Compound	Symmetry	Case	Functional	True tensile stress (at 1% tensile strain) [GPa]	True tensile stress (at 2.5% tensile strain) [GPa]	True tensile stress (at 5% tensile strain) [GPa]	True tensile stress (at 7.5% tensile strain) [GPa]	True tensile stress (at 10% tensile strain) [GPa]	True tensile stress (at 12.5% tensile strain) [GPa]
Ti2AlN	P63/mmc	MAX-phase structure, in tension along [10-10], other stresses relaxed	r2SCAN	2.96	7.10	13.0	17.5	20.7	22.9